First-principles data

Crystal  Symmetry  Case  Theory  Calculated bandgap [eV]
LiAuSb  P4/nmm  -3% biaxial strain in the (100) plane  BLYP  0.00
Pb2ZrTiO6  I4/m  -  DFT (r2SCAN)  2.47
In2Ag3Bi2  C2/m  on the lattice of In2Ag3Sn2  DFT-PBEsol  0.00
AuZn3SbO6  R-3c  -  HSE06@PBE  1.07
HfNbN2  P4/mmm  +2% uniaxial strain along [100]  TPSS  0.00
HfGeO4 (hafnium germanate)  P-421m  +2.4% biaxial strain in the (001) plane  PBE0@PBE  4.83
B2 NiZn  -  -  PW91  0.00
Sc3LaO6  R3  on the lattice of Sc3InO6  hybrid DFT (HSE06)  6.04